DFT results

Ag2SiS3 in Cc (-3% uniaxial strain along [010]) was studied in PBEsol (remark: doubtful), where its mean electronic dielectric constant ε∞ equals 7.703 and its n∞ (orientational average) equals 2.776.